r2SCAN+D3(BJ) run on Se (Pm-3m, No. 221), ε_biax = +2.4% in the (001) plane finished: density of states N(E) averaged over approximately EF ± 0.2 eV = 0.491 states/eV per atom, ⟨σ∥⟩ (tension positive) = 3.486 GPa
LAK run on MgSnH3 (Cmcm, No. 63) finished: density of states N(E) averaged over approximately EF ± 0.2 eV = 0.132 states/eV per atom
DFT-r2SCAN run on Ni2AlFe (P4/mmm, No. 123) finished: density of states N(E) averaged over approximately EF ± 0.2 eV = 0.624 states/eV per atom, avg. Fermi velocity vF = 3.749 10⁵ m/s, spin polarization near the Fermi level = -48.97 %, largest local spin magnetic moment μ_spin = 3.089 μ_B
DFT-r2SCAN run on Ag2NiSn (Fm-3m, No. 225) finished: density of states N(E) averaged over approximately EF ± 0.2 eV = 0.506 states/eV per atom, avg. Fermi velocity vF = 6.503 10⁵ m/s
DFT-PBEsol run on AuTe2I (Pmma, No. 51), uniaxially strained by -0.8% along [010] (remark: doubtful) finished: density of states N(E) averaged over approximately EF ± 0.2 eV = 0.110 states/eV per atom
DFT-r2SCAN run on Ni (Fm-3m, No. 225) finished: density of states N(E) averaged over approximately EF ± 0.2 eV = 1.253 states/eV per atom, avg. Fermi velocity vF = 3.511 10⁵ m/s, spin polarization near the Fermi level = -77.15 %, Voigt–Reuss–Hill shear modulus = 109.7 GPa, polycrystalline Young's modulus (Hill) = 282.7 GPa, elastic tensor component C11 = 315.9 GPa; vs expt.: shear modulus 78 GPa (approximate), Young's modulus 200 GPa (fcc), C11 251 GPa (fcc, single crystal)
DFT (LDA) run on InAl2NSb2 (I-4m2, No. 119) finished: density of states N(E) averaged over approximately EF ± 0.2 eV = 0.271 states/eV per atom, elastic tensor component C11 = 52.98 GPa, elastic tensor component C12 = 113.8 GPa, elastic tensor component C13 = 57.65 GPa, elastic tensor component C33 = 70.00 GPa, elastic tensor component C44 = 21.40 GPa
rSCAN run on Ni2SeTe, 2D sheet finished: density of states N(E) averaged over approximately EF ± 0.2 eV = 0.849 states/eV per atom
PBEsol+SOC run on Sn2GeSi (Pmm2, No. 25), ε_biax = -0.75% in the (001) plane finished: density of states N(E) averaged over approximately EF ± 0.2 eV = 0.069 states/eV per atom
DFT-PBE run on IrCu2 (P-3m1), -4.5% biaxial strain in the (0001) plane, other dimensions held finished: density of states N(E) averaged over approximately EF ± 0.2 eV = 0.569 states/eV per atom, E_strained − E_unstrained = 104.5 meV per atom, ⟨σ∥⟩ (tension positive) = -32.15 GPa
DFT-PBE run on HfRhGe (P-62m), -2% uniaxial strain along [0001] finished: density of states N(E) averaged over approximately EF ± 0.2 eV = 0.751 states/eV per atom, E_strained − E_unstrained = 2.594 meV per atom, uniaxial stress (tension positive) = -2.412 GPa
DFT-PBEsol run on Ag2InN2I (I-4m2, No. 119) finished: density of states N(E) averaged over approximately EF ± 0.2 eV = 0.320 states/eV per atom
DFT-PBE run on Zn4C3 (R-3m, No. 166) finished: density of states N(E) averaged over approximately EF ± 0.2 eV = 0.622 states/eV per atom
DFT-PBE run on Sn3Si2Ge5 (R3m), +1.6% uniaxial strain along [0001] finished: density of states N(E) averaged over approximately EF ± 0.2 eV = 0.075 states/eV per atom, E_strained − E_unstrained = 2.107 meV per atom, uniaxial stress (tension positive) = 1.577 GPa
DFT-PBE run on TiTaRu2 (Fm-3m, No. 225), pressure: 3 GPa (remark: doubtful) finished: density of states N(E) averaged over approximately EF ± 0.2 eV = 0.848 states/eV per atom
rSCAN run on Ni6BSi2 (P-62m, No. 189) finished: density of states N(E) averaged over approximately EF ± 0.2 eV = 0.433 states/eV per atom
DFT-PBE run on HfVN2 (P-6m2, No. 187), constrained to the HfTiN2 lattice finished: density of states N(E) averaged over approximately EF ± 0.2 eV = 0.647 states/eV per atom, avg. Fermi velocity vF = 2.839 10⁵ m/s
DFT-PBEsol run on In2CuO4 (I4/mmm, No. 139) finished: density of states N(E) averaged over approximately EF ± 0.2 eV = 0.105 states/eV per atom
DFT-r2SCAN run on Ti3Pd3GeSi2 (P-62m), -3.6% biaxial strain in the (0001) plane finished: density of states N(E) averaged over approximately EF ± 0.2 eV = 0.557 states/eV per atom, E_strained − E_unstrained = 35.96 meV per atom, ⟨σ∥⟩ (tension positive) = -11.10 GPa
PBE+D3(BJ) run on MoReSSe3 (P3m1, No. 156) finished: density of states N(E) averaged over approximately EF ± 0.2 eV = 0.576 states/eV per atom, spin polarization near the Fermi level = 5.80 %, largest local spin magnetic moment μ_spin = 0.151 μ_B
PW91 run on hexagonal MoP finished: density of states N(E) averaged over approximately EF ± 0.2 eV = 0.405 states/eV per atom, avg. Fermi velocity vF = 6.018 10⁵ m/s
DFT (LDA) run on HfTa3Al2C2 (P3m1, No. 156) finished: density of states N(E) averaged over approximately EF ± 0.2 eV = 0.327 states/eV per atom
DFT (LDA) run on BaLaTi2O6 (Fm-3m, No. 225), +2.25% shear deformation between [001] and [110] finished: density of states N(E) averaged over approximately EF ± 0.2 eV = 0.244 states/eV per atom, E_strained − E_unstrained = 1.955 meV per atom, shearing stress = 2.321 GPa
DFT-PBEsol run on Ti4VN5 (R-3m, No. 166), +2.25% (11-20) biaxial strain, out-of-plane dimension fixed finished: density of states N(E) averaged over approximately EF ± 0.2 eV = 0.483 states/eV per atom, E_strained − E_unstrained = 19.94 meV per atom, ⟨σ∥⟩ (tension positive) = 14.99 GPa